Calculated properties

formula & space group & system & method & result \\
\hline
LiTiTe$_2$ (lithium titanium telluride) & No. 164 & in the LiScTe$_2$ lattice & DFT-LDA & density of states within about 0.2 eV of the Fermi level 0.652 states/eV per atom; mean Fermi velocity 2.017 10⁵ m/s; spin polarisation near the Fermi level 30.29 %; largest spin moment on one atom 0.631 μB \\
Pd4S & P-421c & +2% uniaxial strain along [110] & GGA-PBEsol & density of states within about 0.2 eV of the Fermi level 0.523 states/eV per atom; energy relative to the unstrained cell 2.410 meV/atom; uniaxial stress, positive in tension 2.624 GPa \\
intermetallic Mo$_3$W$_5$ & No. 119 & - & r²SCAN & density of states within about 0.2 eV of the Fermi level 0.465 states/eV per atom \\
intermetallic Ba$_2$CoIn & No. 160 & - & GGA-PBEsol & density of states within about 0.2 eV of the Fermi level 1.191 states/eV per atom; mean Fermi velocity 2.105 10⁵ m/s; elastic constant C11 26.63 GPa; elastic constant C12 35.72 GPa; elastic constant C13 6.58 GPa; elastic constant C33 16.28 GPa \\
intermetallic Zr$_2$W$_3$Al & No. 166 & - & HSE & density of states within about 0.2 eV of the Fermi level 0.808 states/eV per atom \\
intermetallic ZrTaHf$_2$ & No. 225 & - & SCAN & density of states within about 0.2 eV of the Fermi level 1.689 states/eV per atom; mean Fermi velocity 3.821 10⁵ m/s \\
intermetallic Zr$_2$Fe$_2$Al & No. 71 & -3% [100] uniaxial strain & GGA-PBEsol & density of states within about 0.2 eV of the Fermi level 0.783 states/eV per atom; energy relative to the unstrained cell 5.615 meV/atom; uniaxial stress, positive in tension -3.615 GPa \\
intermetallic Sc$_2$NbZn & No. 123 & -3.6% biaxial strain in (100), no Poisson relaxation & HSE & density of states within about 0.2 eV of the Fermi level 0.584 states/eV per atom; mean Fermi velocity 4.124 10⁵ m/s; energy relative to the unstrained cell 35.07 meV/atom; mean in-plane stress, positive in tension -8.642 GPa \\
intermetallic Zr$_2$PdCu & No. 123 & - & GGA-PBEsol & density of states within about 0.2 eV of the Fermi level 1.066 states/eV per atom; mean Fermi velocity 3.438 10⁵ m/s; shear modulus (Hill average) 26.91 GPa; Young's modulus (Hill average) 75.96 GPa; elastic constant C11 165.1 GPa; elastic constant C12 142.7 GPa \\
CrB-type ZrPd & - & - & DFT-LDA & density of states within about 0.2 eV of the Fermi level 0.732 states/eV per atom; mean Fermi velocity 2.816 10⁵ m/s \\
Hf$_3$ZrBi$_2$P$_2$ (hafnium zirconium bismuth phosphide) & No. 156 & - & r²SCAN & density of states within about 0.2 eV of the Fermi level 0.252 states/eV per atom \\
Lu$_3$C$_2$ (lutetium carbide) & No. 164 & - & DFT-LDA & density of states within about 0.2 eV of the Fermi level 0.489 states/eV per atom \\